Relaxed structures from a DFT study of a vacancy of Al next to interstitial H in AlAs (F-43m)

They can include metastable forms, forms that only their symmetry keeps from distorting, and reference structures, such as a clean host or a free molecule. Many lattices were held, and may come from another functional. Learned potentials proposed many of the starting structures, and made any amorphous part.

A supercell with the defect (31 Al, 32 As and 1 H atoms, net moment 2 μB), relaxed in r2SCAN:
64
Lattice="0 0 11.3573 0 11.3574 0 -11.3574 0 0" pbc="T T T"
Al -8.511 8.521 -0.001
Al -2.838 8.51 0.001
Al -11.349 11.356 0.002
As -9.927 1.421 1.414
As -4.252 1.413 1.428
As -7.097 4.256 1.431
As -1.427 4.259 1.412
As -9.943 7.104 1.41
As -4.261 7.088 1.414
As -7.099 9.946 1.413
As -1.42 9.937 1.42
Al -8.511 0.001 2.838
Al -5.673 2.832 2.843
Al -0.008 2.846 2.831
Al -8.523 5.683 2.828
Al -2.841 5.671 2.837
Al -5.685 8.526 2.831
Al -0.002 8.52 2.837
Al -2.838 11.356 2.847
As -9.955 4.272 4.241
As -7.112 7.116 4.241
As -7.093 1.413 4.264
As -1.426 1.422 4.269
As -4.254 4.254 4.262
As -1.429 7.103 4.253
As -9.944 9.946 4.254
As -4.261 9.944 4.269
Al -8.556 2.819 5.641
Al -5.657 5.718 5.64
Al -5.678 0.018 5.718
Al -0.002 0.002 5.686
Al -2.858 2.84 5.716
Al -0.01 5.684 5.673
Al -8.523 8.529 5.674
Al -2.84 8.521 5.685
As -7.204 4.366 6.992
As -9.933 1.414 7.104
As -4.27 1.431 7.142
As -1.407 4.257 7.099
As -9.954 7.115 7.086
As -4.253 7.097 7.103
As -7.097 9.926 7.101
As -1.427 9.946 7.098
H -6.331 3.494 7.864
Al -8.479 0.021 8.52
Al -2.85 0.011 8.524
Al -11.353 2.833 8.525
Al -2.858 5.641 8.516
Al -8.556 5.718 8.54
Al -5.672 8.516 8.525
Al -0.008 8.527 8.512
As -7.05 1.434 9.924
As -1.411 1.413 9.944
As -4.269 4.216 9.926
As -9.934 4.254 9.944
As -7.093 7.096 9.944
As -1.426 7.088 9.935
As -9.927 9.944 9.936
As -4.252 9.931 9.945
Al -5.674 0.012 11.346
Al -8.479 2.837 11.337
Al -2.85 2.832 11.346
Al -5.679 5.64 11.338
Al -0.002 5.672 11.355

A supercell with the defect (31 Al, 32 As and 1 H atoms, net moment 2 μB), relaxed in HSE06:
64
Lattice="0 0 11.3573 0 11.3574 0 -11.3574 0 0" pbc="T T T"
Al -2.837 8.508 0.002
Al -11.347 11.355 0.003
As -9.925 1.422 1.413
As -4.251 1.412 1.429
As -7.097 4.256 1.432
As -1.428 4.259 1.411
As -9.944 7.105 1.41
As -4.262 7.087 1.413
As -7.098 9.946 1.412
As -1.42 9.938 1.42
Al -8.511 0.001 2.837
Al -5.672 2.832 2.843
Al -0.009 2.844 2.83
Al -8.524 5.684 2.827
Al -2.841 5.671 2.836
Al -5.683 8.527 2.83
Al -0.001 8.52 2.838
Al -2.837 11.355 2.849
As -9.957 4.272 4.24
As -7.113 7.118 4.24
As -7.093 1.413 4.263
As -1.427 1.423 4.271
As -4.254 4.255 4.262
As -1.429 7.104 4.253
As -9.944 9.948 4.254
As -4.262 9.945 4.271
Al -8.558 2.82 5.638
Al -5.659 5.721 5.638
Al -5.679 0.018 5.718
Al -0.002 0.002 5.686
Al -2.858 2.841 5.717
Al -0.011 5.684 5.673
Al -8.524 8.53 5.674
Al -2.84 8.521 5.685
As -7.207 4.369 6.989
As -9.934 1.415 7.104
As -4.271 1.432 7.148
As -1.407 4.257 7.1
As -9.956 7.117 7.085
As -4.253 7.096 7.103
As -7.097 9.926 7.101
As -1.427 9.946 7.098
H -6.333 3.495 7.861
Al -8.479 0.02 8.518
Al -2.847 0.008 8.528
Al -11.353 2.833 8.525
Al -2.858 5.64 8.516
Al -8.557 5.72 8.538
Al -5.671 8.516 8.525
Al -0.009 8.527 8.513
As -7.046 1.434 9.923
As -1.41 1.412 9.945
As -4.271 4.21 9.926
As -9.933 4.254 9.944
As -7.092 7.096 9.944
As -1.427 7.086 9.935
As -9.926 9.945 9.935
As -4.251 9.929 9.946
Al -5.67 0.009 11.349
Al -8.478 2.839 11.338
Al -2.847 2.83 11.349
Al -5.68 5.64 11.339
Al -0.002 5.672 11.356
Al -8.511 8.521 11.356

A supercell with the defect (31 Al, 32 As and 1 H atoms, net moment 2 μB), relaxed in PBEsol:
64
Lattice="0 0 11.3573 0 11.3574 0 -11.3574 0 0" pbc="T T T"
As -9.927 1.422 1.41
As -4.253 1.414 1.42
As -7.093 4.252 1.432
As -1.435 4.263 1.403
As -9.942 7.105 1.41
As -4.263 7.086 1.411
As -1.421 9.938 1.419
As -7.102 9.954 1.404
Al -8.51 0.005 2.839
Al -2.841 0.002 2.845
Al -5.668 2.829 2.845
Al -0.012 2.852 2.826
Al -8.521 5.682 2.828
Al -2.844 5.672 2.837
Al -5.691 8.53 2.827
Al -0.002 8.522 2.837
As -9.952 4.27 4.244
As -7.109 7.113 4.244
As -7.086 1.408 4.269
As -1.428 1.424 4.271
As -4.247 4.248 4.268
As -1.429 7.104 4.254
As -9.943 9.948 4.256
As -4.263 9.947 4.271
Al -8.55 2.815 5.647
Al -5.654 5.711 5.646
Al -5.665 0.03 5.735
Al -0.001 0.007 5.687
Al -2.868 2.827 5.734
Al -0.011 5.682 5.675
Al -8.52 8.531 5.677
Al -2.844 8.52 5.686
As -7.186 4.348 7.01
As -9.928 1.409 7.111
As -1.407 4.254 7.105
As -9.952 7.113 7.087
As -4.247 7.089 7.11
As -7.091 9.927 7.107
As -1.436 9.954 7.095
As -4.323 1.486 7.198
H -6.298 3.46 7.897
Al -8.462 0.03 8.533
Al -2.867 0.028 8.512
Al -11.352 2.83 8.529
Al -2.869 5.623 8.532
Al -8.549 5.71 8.542
Al -5.667 8.512 8.529
Al -0.012 8.531 8.505
As -1.42 1.414 9.944
As -6.997 1.485 9.872
As -9.927 4.247 9.95
As -4.324 4.158 9.872
As -7.086 7.088 9.949
As -1.428 7.086 9.934
As -9.926 9.946 9.934
As -4.252 9.937 9.944
Al -5.685 0.028 11.329
Al -8.462 2.824 11.328
Al -2.866 2.846 11.33
Al -5.665 5.621 11.328
Al -11.353 0.001 11.355
Al 0 5.672 11.352
Al -8.509 8.52 11.351
Al -2.841 8.512 11.355

A supercell with the defect (31 Al, 32 As and 1 H atoms, net moment 2 μB), relaxed in RPBE:
64
Lattice="0 0 11.3573 0 11.3574 0 -11.3574 0 0" pbc="T T T"
Al -11.347 -0.001 0.001
Al -2.84 8.51 0
As -9.922 1.423 1.411
As -4.25 1.411 1.421
As -7.091 4.252 1.432
As -1.437 4.26 1.402
As -9.942 7.104 1.409
As -4.263 7.083 1.409
As -1.419 9.937 1.42
As -7.1 9.956 1.403
Al -8.509 0.005 2.84
Al -2.839 0 2.848
Al -5.667 2.827 2.844
Al -0.015 2.848 2.825
Al -8.521 5.682 2.826
Al -2.845 5.669 2.838
Al -5.687 8.533 2.825
Al -0.001 8.519 2.838
As -9.955 4.27 4.241
As -7.109 7.117 4.241
As -7.085 1.407 4.27
As -1.43 1.424 4.275
As -4.247 4.245 4.27
As -1.43 7.102 4.253
As -9.944 9.948 4.255
As -4.263 9.949 4.276
Al -8.553 2.815 5.642
Al -5.654 5.715 5.642
Al -5.663 0.033 5.741
Al -0.001 0.006 5.689
Al -2.87 2.826 5.739
Al -0.012 5.683 5.675
Al -8.52 8.532 5.676
Al -2.844 8.518 5.687
As -7.195 4.356 7.001
As -9.926 1.409 7.111
As -1.406 4.252 7.105
As -9.956 7.117 7.088
As -4.247 7.087 7.111
As -7.09 9.926 7.107
As -1.437 9.956 7.097
As -4.327 1.492 7.211
H -6.312 3.474 7.883
Al -8.458 0.032 8.534
Al -2.866 0.028 8.516
Al -11.351 2.828 8.529
Al -2.87 5.619 8.531
Al -8.554 5.715 8.543
Al -5.667 8.512 8.529
Al -0.015 8.533 8.509
As -1.415 1.411 9.947
As -6.988 1.492 9.867
As -4.327 4.147 9.866
As -7.084 7.087 9.95
As -1.431 7.083 9.933
As -9.921 9.947 9.934
As -4.251 9.936 9.946
As -9.927 4.246 9.95
Al -5.683 0.029 11.329
Al -8.459 2.825 11.327
Al -2.866 2.842 11.329
Al -5.663 5.617 11.325
Al -0.001 5.67 11.352
Al -8.508 8.519 11.353
